DFT results

Calculations on AgSc3S4Cl2 (space group P1) with HSE yield a computed bandgap of 2.59 eV. With HSE, we obtain for GaHfOSe₂ (space group R3m) a computed bandgap of 2.13 eV.